Simulation summary

When the SiH3Br adsorbate on Mo(110) is calculated with optB88-vdW//rev-vdW-DF2 (remark: the same calculation in rev-vdW-DF2 missed its lab check on binding energies; some starts fell apart, so it may be short-lived), the harmonic free energy of adsorption at 10 Pa (200 °C) is -1.19 eV, the harmonic free energy of adsorption at 10 Pa (300 °C) is -0.94 eV and the harmonic free energy of adsorption at 10 Pa (400 °C) is -0.69 eV.
We ran r2SCAN+rVV10//rev-vdW-DF2 on SiHBr3 on Si-terminated tetragonal MoSi2(112) (remark: the same calculation in rev-vdW-DF2 missed its lab check on binding energies) and found that its harmonic free energy of adsorption at 10 Pa (200 °C) is 0.76 eV, its harmonic free energy of adsorption at 10 Pa (300 °C) is 1.02 eV and its harmonic free energy of adsorption at 10 Pa (400 °C) is 1.27 eV.